Calculations on tetragonal Zr₂RuZn₂ (I4/mmm) with GGA-PBEsol yield a lowest zone-center optical phonon frequency (negative if imaginary) of 64.53 cm-1.

With PET-OMat-S (machine-learned potential), we obtain for Zn2Cd2SeS2Te (Cm) an E_form of -0.6 eV atom⁻¹.

With GGA-PBEsol, we obtain for orthorhombic Ga₃AlPAs₃ (Pmm2) (+3% biaxial strain in the (001) plane) a computed Eg^dir of 0.579 eV.

With GGA-PBEsol, we obtain for orthorhombic HfSn₂GeO₈ (Imm2) a computed Eg^dir of 1.662 eV.